First-principles data

Within r²SCAN+rVV10 with HSE06 band edges, a bilayer with antimony telluride on top of bismuth oxybromide is found to have a conduction band offset E_c(Sb2Te3) − E_c(BiOBr) of 0.390 eV.
SrSn(010)/copper(100), lattice match 4 was studied in r²SCAN+rVV10, where its work of separation W_sep equals 1.43 J/m^2, its shortest interatomic distance across the interface equals 2.74 Å and its contact potential across the interface equals -2.42 eV.
Within r²SCAN+rVV10, Cu2HgSiTe4(001)/orthorhombic barium titanate (100) is found to have a work of separation W_sep of 0.587 J/m^2, a shortest interatomic distance across the interface of 1.94 Å and an interfacial dipole energy of 0.323 eV.
calcium molybdate (001) (scheelite type) covered by rhodium(111) was studied in r²SCAN+rVV10, where its interfacial separation equals 1.98 Å.
Within r²SCAN+rVV10 with HSE06 band edges, silicon(100) deposited on Ba2ZnN2(001) is found to have a valence band offset E_v(Si) − E_v(Ba2ZnN2) of -0.0220 eV and a conduction band offset E_c(Si) − E_c(Ba2ZnN2) of -0.0900 eV.
sodium bismuthate (0001)/molybdenum diselenide (0001) was studied in r²SCAN+rVV10, where its work of separation W_sep equals 0.345 J/m^2, its shortest interatomic distance across the interface equals 3.10 Å and its interfacial dipole energy equals -0.395 eV.
Within r²SCAN+rVV10 with HSE06 band edges, SrNiF6(11-20) deposited on sodium yttrium sulfide (0001) is found to have a valence band offset E_v(SrNiF6) − E_v(NaYS2) of -3.06 eV and a conduction band offset E_c(SrNiF6) − E_c(NaYS2) of -2.41 eV.
Within r²SCAN+rVV10 with HSE06 band edges, I4/mmm MoSi2(110) on R-3m NaYS2(0001) (remark: this method failed a lab check: a barrier's change between two metals on one substrate) is found to have an electron Schottky barrier of 2.25 eV and a hole Schottky barrier of 0.932 eV.
bilayer InS was studied in r²SCAN+rVV10 (remark: this method failed a lab check: work of separation), where its ideal work of separation equals 0.244 J/m^2.
Within r²SCAN+rVV10, Sr3GaN3(0001)/ceria(111) is found to have a work of separation W_sep of 1.06 J/m^2, a shortest interatomic distance across the interface of 2.08 Å and an interfacial dipole energy of -1.05 eV.
the In0.1875Al0.125Ga0.6875As/In0.25Ga0.75As0.125P0.875 interface, (001) orientation, at the in-plane lattice constant of GaAs was studied in HSE06+SOC, where its conduction band offset E_c(In0.25Ga0.75As0.125P0.875) − E_c(In0.1875Al0.125Ga0.6875As) equals 0.299 eV, its valence band offset E_v(In0.1875Al0.125Ga0.6875As) − E_v(In0.25Ga0.75As0.125P0.875) equals 0.351 eV, its theoretical E_g(In0.1875Al0.125Ga0.6875As) equals 1.23 eV and its theoretical E_g(In0.25Ga0.75As0.125P0.875) equals 1.88 eV.
Within r²SCAN+rVV10 with HSE06 band edges, Pm-3m CoAl(110) on P63/mmc AgCoO2(10-10) (remark: this method failed a lab check: a barrier's change between two metals on one substrate) is found to have an electron Schottky barrier of 1.26 eV and a hole Schottky barrier of 1.53 eV.
Within r²SCAN, the (0 1 0) facet of orthorhombic CHf3Ni [Cmcm, orthorhombic] (without spin polarization) is found to have a specific surface energy of 2.25 J/m^2.
Within r²SCAN+rVV10, nickel disilicide (111)/boron phosphide (111)B, lattice match 2 (remark: this method failed a lab check: work of separation) is found to have a work of separation W_sep of 2.10 J/m^2.
Within r²SCAN+rVV10 with HSE06 band edges, bismuth(01-12)/ML zirconium triselenide (remark: the sheet didn't stay whole; this method failed a lab check: a barrier's change between two contacts, against spectra) is found to have an electron Schottky barrier of 0.751 eV and a hole Schottky barrier of 0.473 eV.
Within r²SCAN+rVV10, strontium hydride (100)/TlAgTe(100) is found to have a work of separation W_sep of 0.552 J/m^2, a shortest interatomic distance across the interface of 1.79 Å and an interfacial dipole energy of -0.148 eV.
a niobium(110) contact to potassium tantalate (110) was studied in r²SCAN+rVV10 with HSE06 band edges (remark: this method failed a lab check: a barrier's change between two metals on one substrate), where its electron Schottky barrier equals -0.165 eV and its hole Schottky barrier equals 3.60 eV.
nickel(110)/cubic cadmium sulfide (110) was studied in r²SCAN+rVV10, where its shortest interatomic distance across the interface equals 2.23 Å and its interfacial dipole energy equals -0.0276 eV.
a platinum(110) contact to copper(I) bromide (110) was studied in r²SCAN+rVV10 with HSE06 band edges (remark: this method failed a lab check: a barrier's change between two metals on one substrate), where its electron Schottky barrier equals 1.22 eV and its hole Schottky barrier equals 0.965 eV.
hexagonal cobalt(0001)/hexagonal copper(I) iodide (0001)B, lattice match 3 was studied in r²SCAN+rVV10 (remark: this method failed a lab check: work of separation), where its work of separation W_sep equals 1.28 J/m^2.
Cmc21 Cs2Se3(110) on F-43m InP(111)B, fit 2 was studied in r²SCAN+rVV10 with HSE06 band edges, where its valence band offset E_v(Cs2Se3) − E_v(InP) equals -0.162 eV and its conduction band offset E_c(Cs2Se3) − E_c(InP) equals 0.0944 eV.
Within r²SCAN+rVV10 with HSE06 band edges, a Cu2SnTe3(010) contact to copper tantalum sulfide (110) (remark: this method failed a lab check: a barrier's change between two metals on one substrate) is found to have an electron Schottky barrier of 1.82 eV and a hole Schottky barrier of 1.02 eV.
Within r²SCAN+rVV10 with HSE06 band edges, R-3c CaCO3(10-11) on P63mc ZnO(11-20) is found to have a valence band offset E_v(CaCO3) − E_v(ZnO) of -0.836 eV and a conduction band offset E_c(CaCO3) − E_c(ZnO) of 3.77 eV.
Within r²SCAN+rVV10, a bilayer with boron nitride on top of hafnium trisulfide is found to have an adhesion energy of 16.4 meV/Å^2, an interlayer spacing of 3.40 Å and an interface dipole potential step of -0.0832 eV.
Ti5Si4(101)/titanium monosilicide (001) was studied in r²SCAN+rVV10, where its work of separation W_sep equals 3.32 J/m^2, its shortest interatomic distance across the interface equals 2.26 Å and its contact potential across the interface equals 0.489 eV.
monoclinic CsFO2S [P2_1/m, monoclinic] was studied in an optimally tuned hybrid (PBE-based, with a spin-orbit correction), where its theoretical E_g^dir − E_g (optimally tuned hybrid) equals 0.00 eV.
Within r²SCAN+rVV10, copper(100)/hafnium pentatelluride (010) is found to have a work of separation W_sep of 0.918 J/m^2, a shortest interatomic distance across the interface of 2.42 Å and a contact potential across the interface of 0.122 eV.
hexagonal ordered Hf0.25Ti0.75 [P6_3/mmc, hexagonal] was studied in r²SCAN, where its crystal density equals 7.19 g/cm³, its E_compound − E_competing phases equals 44 meV/atom, its crystal binding energy relative to isolated atoms equals 5.07 eV per atom and its density of states at the Fermi level equals 0.88 per eV per atom.
a gold(100) contact to NdSF(001) was studied in r²SCAN+rVV10 with HSE06 band edges (remark: this method failed a lab check: a barrier's change between two metals on one substrate; 4f levels left out), where its electron Schottky barrier equals 0.0610 eV and its hole Schottky barrier equals 1.99 eV.
Within r²SCAN+rVV10, thorium mononitride (111)/IGZO(11-20) (remark: this method failed a lab check: work of separation) is found to have a work of separation W_sep of 3.87 J/m^2.
hexagonal molybdenum ditelluride (0001) deposited on calcium telluride (100) was studied in r²SCAN+rVV10 with HSE06 band edges, where its valence band offset E_v(MoTe2) − E_v(CaTe) equals -0.423 eV and its conduction band offset E_c(MoTe2) − E_c(CaTe) equals -1.24 eV.
Within r²SCAN with HSE06 band edges, chromium on a silicon(110) substrate is found to have an electron Schottky barrier of 0.459 eV and a hole Schottky barrier of 0.660 eV. Experimentally, Cr on Si has a Schottky barrier for electrons of 0.61 eV (n-type) and a Schottky barrier for holes of 0.5 eV (300 K, p-type, approximate).